Computed values

a-InGaZnO4 obtained at a quenching rate of 3 K ps⁻¹, O atom (bonded to 1 In, 2 Ga and 1 Zn; 3.13 Å from the defect) at an O vacancy (charge +2; the missing O was bonded to 3 In; nearest metals In at 2.2 Å, In at 2.3 Å, In at 2.4 Å, Zn at 2.8 Å and Ga at 3.4 Å) by r2SCAN (remark: not checked against measurements; a learned potential made the glass; includes a lasting rearrangement of the glass; without the cell's charged background, about 0.2 eV higher per unit of positive charge; with the core hole its sign may differ) => initial-state oxygen 1s core-electron binding energy minus its mean value in the film without defects 0.19 eV, initial-state O 1s core-level shift (CLS) from the same atom's binding energy in the pristine structure 0.09 eV